{"formula": "tetragonal ZrHf7O16 (100) surface", "sg": "I-4m2", "xc": "r2SCAN", "surface energy [J/m²]": 1.6}
{"formula": "orthorhombic TaTiB3 (131) surface", "sg": "Cmcm", "xc": "r2SCAN", "surface energy [J/m²]": 3.2}